Computed values

formula & space group & system & theory & remark & result & lab value \\
\hline
F$_{4}$Li$_{3}$Na & Pm-3m, cubic & - & PBE & - & theoretical density 2.538 g/cm^3; average distance from each atom to its closest neighbor 2.140 angstrom; lattice parameter along the a axis 4.280 angstrom; average distance from Li to its 6 nearest neighbors 2.140 angstrom; average distance from Na to its 6 nearest neighbors 2.140 angstrom & - \\
C$_{2}$FSc$_{3}$ & P-3m1, trigonal & neutral scandium vacancy defect (Vac$_\text{Sc}$) (6-fold site), 24-atom cell & B3LYP & - & calculated largest energy gap near the Fermi level 0.391 eV; calculated gap between the highest occupied and lowest unoccupied levels 0.000 eV; total magnetic moment per cell 3 Bohr magnetons; largest atomic spin magnetic moment 0.346 Bohr magnetons & - \\
KLi$_{2}$PS$_{4}$ & I-42m, tetragonal & - & r2SCAN & - & lattice parameter along the a axis 6.483 angstrom; c 8.120 angstrom & - \\
CsI & Fm-3m, cubic & (001) facet, 15.3 Å film & PBE & - & electron affinity 1.60 eV & CsI (Pm-3m): electron affinity = 0.1 eV \\
HfPdSi & Pnma, orthorhombic & (010) facet, 3.8 Å film & PBEsol & - & average distance from each atom to its closest neighbor 2.547 angstrom; distance between the top and bottom atomic planes of the slab 2.517 angstrom; minimum atomic pair distance r$_{min}$ 2.483 angstrom & - \\
MoS$_{4}$W & C2/m, monoclinic & two-dimensional crystal, 2 layers & r2SCAN+rVV10 & - & IP 5.56 eV & - \\
GeMoSi & Cmmm, orthorhombic & (100) facet, 9.3 Å film & optB88-vdW & doubtful: it includes the strain energy of another functional's geometry & surface formation energy 1.96 J m-2 & - \\
Al$_{2}$CS & R-3m, rhombohedral & (11-20) facet, 6.4 Å film & PBE+D4 & - & electron affinity 4.27 eV & - \\
CdS & P63mc & - & PBEsol & - & calculated minimum direct band gap 0.953 eV & CdS (sphalerite, F-43m): band gap = 2.42 eV (298 K) \\
PbSnO2 & P21/m & - & HSE06@PBE & - & calculated band-gap energy 1.13 eV & - \\
GeP$_{2}$Si & Cm, monoclinic & two-dimensional crystal, 2 layers & r2SCAN+D3(BJ)-ATM & doubtful & electron affinity 4.12 eV & - \\
Al$_{6}$As$_{8}$GaIn & P1, triclinic & - & PBE+D3(BJ) & - & electron effective mass m* 0.10 m_e & - \\
LaRhSi$_{3}$ & I4mm, tetragonal & neutral rhodium-on-silicon antisite defect (Rh$_\text{Si}$) (5-fold site), 25-atom cell & r2SCAN & - & DOS near E$_{F}$ (about ±0.4 eV) 0.322 states/eV per atom & - \\
Co$_{2}$FePt & C2/m, monoclinic & - & PET-OMat-S (machine-learned potential) & without LO-TO splitting & ω$_{max}$(Γ) 264 1/cm & - \\
GeSiW & I4mm, tetragonal & (110) facet, 7.0 Å film & PBE & - & average distance from each atom to its closest neighbor 2.552 angstrom; distance between the top and bottom atomic planes of the slab 5.125 angstrom; minimum atomic pair distance r$_{min}$ 2.498 angstrom & - \\
NTiZr & Pmn2$_{1}$, orthorhombic & (100) facet, 4.8 Å film & PBE & - & surface formation energy 2.20 J m-2 & - \\